Simulation summary

compound & case & theory & remark & result \\
\hline
amorphous In-Ga oxide (In:Ga = 2:1) & Ga atom (with a share of the trapped electrons; neighbours O at 1.90, 2.00 and 2.06 Å; H at 1.79 Å; nearest metal In at 2.75 Å; 1.5 Å from the defect) at an O vacancy holding one H (charge -1; as H on metal; the missing O was bonded to 2 In and 1 Ga; nearest metals Ga at 1.5 Å, In at 2.0 Å, In at 2.6 Å, In at 3.2 Å and Ga at 3.2 Å) & HSE06 ΔSCF on r2SCAN geometries & not checked against measurements; a learned potential made the glass; it may ionize in a larger cell; metals trap two of the electrons, and in HSE06 such forms are almost never as stable as charge +1; without the cell's charged background, about 0.2 eV higher per unit of positive charge & Ga 2p core-level shift (CLS) from the mean Ga binding energy in the pristine film -0.69 eV \\
amorphous 1:3:6 indium-gallium-zinc oxide & Ga atom (neighbours O at 1.82, 1.85, 1.85 and 1.95 Å; nearest metal In at 3.05 Å), defect-free, quenched sample 8 & HSE06 ΔSCF on r2SCAN geometries & not checked against measurements; a learned potential made the glass & Ga 2p core-level shift (CLS) from the mean Ga binding energy in the pristine film 0.19 eV \\
Si3N4/GaN stack with interfaces on the polar GaN faces & Ga atom (bonded to 3 N at 1.97 to 2.07 Å and 1 Ga at 2.76 Å; 1.8 Å from the defect's centre; 4.1 Å into the GaN from the interface at the N face (000-1) of GaN) at an N vacancy (charge -1; 3.3 Å into the GaN from the interface at the N face (000-1) of GaN) in a stack & r2SCAN ΔSCF on HSE06 geometries & atoms' shifts narrowly missed their lab check; one small model of the interface & EB(Ga 2p, with defect) − EB(Ga 2p, same atom without defect) -0.73 eV \\
Ga2O3 with an amorphous structure & Ga atom (neighbours O at 1.84, 1.85, 1.90 and 1.92 Å; nearest metal Ga at 2.95 Å; 1.72 Å from the defect) at an O vacancy (charge +2; the missing O was bonded to 3 Ga; nearest metals Ga at 1.7 Å, Ga at 2.1 Å, Ga at 2.8 Å, Ga at 3.1 Å and Ga at 3.6 Å) & HSE06 ΔSCF on r2SCAN geometries & not checked against measurements; a learned potential made the glass; includes a lasting rearrangement of the glass; without the cell's charged background, about 0.2 eV higher per unit of positive charge & Ga 2p core-level shift (CLS) from the mean Ga binding energy in the pristine film 1.33 eV \\
amorphous 3:1:2 indium-gallium-zinc oxide & Ga atom (with a share of the trapped electrons; neighbours O at 1.87, 1.88 and 1.98 Å; nearest metal In at 2.64 Å; 1.83 Å from the defect) at an O vacancy (charge 0; the missing O was bonded to 2 In, 1 Ga and 1 Zn; nearest metals In at 1.7 Å, Ga at 1.8 Å, In at 2.7 Å, Zn at 2.7 Å and Ga at 3.6 Å) & LAK ΔSCF on r2SCAN geometries & not checked against measurements; a learned potential made the glass & Ga 2p core-level shift (CLS) from the mean Ga binding energy in the pristine film -0.52 eV \\
amorphous InGaZnO4 generated with a cooling rate of 3 K/ps & Ga atom (with a share of the trapped electrons; neighbours O at 1.90, 1.98 and 1.98 Å; nearest metal Zn at 2.42 Å; 1.75 Å from the defect) at an O vacancy with one H 2.2 Å away (charge -1; as H on metal; the missing O was bonded to 1 In, 1 Ga and 2 Zn; the metals nearest to the vacant site are Ga at 1.7 Å, Zn at 1.8 Å, Zn at 2.3 Å, In at 2.4 Å and Zn at 2.9 Å) & LAK ΔSCF on r2SCAN geometries & not checked against measurements; a learned potential made the glass; metals trap two of the electrons, and in HSE06 such forms are almost never as stable as charge +1; without the cell's charged background, about 0.2 eV higher per unit of positive charge & Ga 2p core-level shift (CLS) from the mean Ga binding energy in the pristine film -0.33 eV \\
amorphous In-Ga-O with In:Ga = 1:2 & Ga atom (with a share of the trapped electrons; neighbours O at 1.86, 1.89 and 1.91 Å; nearest metal Ga at 2.67 Å; 1.63 Å from the defect) at an O vacancy (charge 0; the missing O was bonded to 3 Ga; nearest metals Ga at 1.6 Å, Ga at 1.7 Å, Ga at 2.3 Å, Ga at 2.9 Å and Ga at 3.1 Å) & HSE06 ΔSCF on r2SCAN geometries & not checked against measurements; a learned potential made the glass & Ga 2p core-level shift (CLS) from the mean Ga binding energy in the pristine film -0.33 eV \\
amorphous 5:1:3 indium-gallium-zinc oxide & metal with a share of the trapped electrons at an O vacancy (charge 0) & r2SCAN ΔSCF & not checked against measurements; a learned potential made the glass & mean Ga 2p core-level binding-energy shift over 5 Ga sites (relative to the Ga mean in the defect-free film) -0.35 eV; lower end of the range of Ga 2p binding-energy shifts ΔEb at 5 Ga sites (zero at the Ga mean of the film without defects) -0.78 eV; ΔBE(Ga 2p) relative to the Ga mean in the defect-free film (max of 5 Ga sites) 0.00 eV; Ga 2p binding energy shift scatter (1σ, 5 sites where the selected atom is Ga) 0.35 eV \\
amorphous 3:1:1 indium-gallium-zinc oxide & Ga atom (with a share of the trapped electrons; neighbours O at 1.89, 1.91 and 1.95 Å; nearest metal In at 2.66 Å; 1.62 Å from the defect) at an O vacancy holding one H (charge -1; as H on metal; the missing O was bonded to 3 In and 1 Ga; nearest metals Ga at 1.6 Å, In at 1.8 Å, In at 2.3 Å, In at 2.7 Å and In at 3.4 Å) & r2SCAN ΔSCF & not checked against measurements; a learned potential made the glass; metals trap two of the electrons, and in HSE06 such forms are almost never as stable as charge +1; without the cell's charged background, about 0.2 eV higher per unit of positive charge & Ga 2p core-level shift (CLS) from the mean Ga binding energy in the pristine film -0.27 eV \\
amorphous Ga-Zn-O with Ga:Zn = 1:5 & Ga atom (with a share of the trapped electrons; neighbours O at 1.91, 1.98 and 1.99 Å; nearest metal Zn at 2.44 Å; 1.62 Å from the defect) at an O vacancy holding one H (charge -1; as H on metal; the missing O was bonded to 1 Ga and 3 Zn; nearest metals Ga at 1.6 Å, Zn at 1.8 Å, Zn at 2.1 Å, Zn at 2.7 Å and Ga at 3.2 Å) & r2SCAN ΔSCF & not checked against measurements; a learned potential made the glass; metals trap two of the electrons, and in HSE06 such forms are almost never as stable as charge +1; without the cell's charged background, about 0.2 eV higher per unit of positive charge & Ga 2p core-level shift (CLS) from the mean Ga binding energy in the pristine film -0.36 eV \\
amorphous 2:1:2 indium-gallium-zinc oxide & Ga atom (neighbours O at 1.80, 1.84, 1.87 and 1.98 Å; nearest metal Zn at 2.89 Å), defect-free, quenched sample 6 & r2SCAN ΔSCF & not checked against measurements; a learned potential made the glass & Ga 2p core-level shift (CLS) from the mean Ga binding energy in the pristine film 0.16 eV \\
fully strained Al0.25Ga0.75N on (0001) GaN & Ga atom (bonded to 3 N at 1.94 Å; 2.0 Å from the defect's centre; 1.0 Å into the Al0.25Ga0.75N from the interface at the N face (000-1) of GaN) at an N vacancy (charge +1; 1.6 Å into the Al0.25Ga0.75N from the interface at the N face (000-1) of GaN) in a stack & PBEsol ΔSCF on HSE06 geometries & atoms' shifts narrowly missed their lab check; one small model of the interface; the alloy is an ordered stand-in & EB(Ga 2p, with defect) − EB(Ga 2p, same atom without defect) 0.47 eV; initial-state contribution to the Ga 2p core-level shift relative to the same atom without the defect 0.87 eV; core-hole screening contribution to the Ga 2p shift with respect to the same atom in the absence of the defect -0.40 eV \\
amorphous 1:2:1 indium-gallium-zinc oxide & Ga atom (with a share of the trapped electrons; neighbours O at 1.90, 1.93, 2.12 and 2.31 Å; nearest metal Ga at 2.70 Å; 1.53 Å from the defect) at an O vacancy (charge 0; the missing O was bonded to 1 In and 2 Ga; nearest metals Ga at 1.5 Å, Ga at 1.6 Å, In at 2.3 Å, Zn at 2.9 Å and Zn at 2.9 Å) & r2SCAN ΔSCF & not checked against measurements; a learned potential made the glass & Ga 2p core-level shift (CLS) from the mean Ga binding energy in the pristine film -0.30 eV \\
amorphous Ga-Zn-O with Ga:Zn = 2:1 & Ga atom (with a share of the trapped electrons; neighbours O at 1.89, 1.89 and 1.94 Å; nearest metal Ga at 2.43 Å; 1.22 Å from the defect) at an O vacancy holding one H (charge -1; as H on metal; the missing O was bonded to 3 Ga; nearest metals Ga at 1.2 Å, Ga at 1.8 Å, Ga at 2.8 Å, Ga at 2.9 Å and Zn at 3.5 Å) & r2SCAN ΔSCF & not checked against measurements; a learned potential made the glass; metals trap two of the electrons; without the cell's charged background, about 0.2 eV higher per unit of positive charge & Ga 2p core-level shift (CLS) from the mean Ga binding energy in the pristine film -0.45 eV \\
SiO2/Al0.25Ga0.75N stack with interfaces on the polar Al0.25Ga0.75N faces & Ga atom (bonded to 3 N at 1.91 to 2.00 Å and 1 O at 1.94 Å; bonded to the added O; 1.2 Å into the Al0.25Ga0.75N from the interface at the N face (000-1) of Al0.25Ga0.75N) at an N dangling bond (backed by two Al and one Ga) with O in place of the N (charge 0; 1.0 Å into the Al0.25Ga0.75N from the interface at the N face (000-1) of Al0.25Ga0.75N) in a stack & r2SCAN ΔSCF on HSE06 geometries & atoms' shifts narrowly missed their lab check; one small model of the interface & ΔEB(Ga 2p) with respect to the mean EB inside the Al0.25Ga0.75N without the defect 0.84 eV \\
amorphous In-Ga oxide (In:Ga = 1:5) & Ga atom (neighbours O at 1.82, 1.84 and 1.88 Å; H at 1.59 Å; nearest metal Ga at 2.87 Å; 1.59 Å from the defect) at an O vacancy holding two H (charge +2; as one H on metal and a hydroxyl; the missing O was bonded to 3 Ga; nearest metals Ga at 1.8 Å, Ga at 2.1 Å, Ga at 2.1 Å, Ga at 3.1 Å and Ga at 3.6 Å) & HSE06 ΔSCF on r2SCAN geometries & not checked against measurements; a learned potential made the glass; without the cell's charged background, about 0.2 eV higher per unit of positive charge & Ga 2p core-level shift (CLS) from the mean Ga binding energy in the pristine film -0.03 eV \\